N_C (next to 6 Nb) in AlNbTiC (#164) (x_N = 25%) was studied in r2SCAN, where its lattice constant a equals 3.055 Å, its lattice parameter c equals 13.92 Å, its average bond length at the dopant site (6 nearest neighbors) equals 2.194 Å and its per-atom volume change ΔV/V0 equals -1.158 %.
Within LDA, As substituting for Se (site 2 of 2) in InGa3Se2S2 (P3m1) (1 in 8) (remark: doubtful) is found to have a total spin magnetic moment of the cell of 0.001 Bohr magnetons and a maximum spin magnetic moment on a single atom of 0.000 Bohr magnetons.
Within r2SCAN, MoW3Si8 (#10) is found to have a lattice constant a of 4.516 Å, a lattice parameter b of 4.543 Å and a lattice parameter c of 7.851 Å.
A (0001) film of Ru (about 11 Å thick, with Ir for the outermost Ru) was studied in PBE, where its electronic DOS in a window of about ±0.2 eV centered on the Fermi energy equals 1.105 states/eV per atom.